Computed values

(111) surface of silicon with one H atop every top-layer Si atom, etch step (*Si)3SiH + CF2(g) → (*Si)2SiH-CF2-*Si (CF2 inserting into the Si-Si back bond), 1.15 nm² surface cell by transition-state theory on r2SCAN+rVV10 (remark: this method missed its lab check on barriers) -> log10 of the pseudo-first-order rate constant in s⁻¹ per free site, from the gas at 1 Torr and 25 °C -5.9, log10 of the pseudo-first-order rate constant in s⁻¹ per free site, from the gas at 1 Torr and 250 °C -3.0, log10 of the pseudo-first-order rate constant in s⁻¹ per free site, from the gas at 1 Torr and 600 °C -1.3, log10 of the surface reaction rate constant in s⁻¹ at 25 °C, from the adsorbed state 2.4
α-cristobalite SiO2(101) with 4.9 ≡Si-OH per nm² (one OH per surface Si bearing it), etch step (*O)3Si(OH) + FNO(g) → (*O)3SiF + OH(NO)(g) (FNO replacing OH), 1.63 nm² surface cell by transition-state theory on RPBE//r2SCAN+rVV10 (remark: r2SCAN+rVV10 missed its lab check on barriers; a lower path may exist) -> log10 of the pseudo-first-order rate constant in s⁻¹ per free site, from the gas at 1 Torr and 25 °C -11.8, log10 of the pseudo-first-order rate constant in s⁻¹ per free site, from the gas at 1 Torr and 250 °C -6.4, log10 of the pseudo-first-order rate constant in s⁻¹ per free site, from the gas at 1 Torr and 600 °C -3.4, log10 of the surface reaction rate constant in s⁻¹ at 25 °C, from the adsorbed state -1.7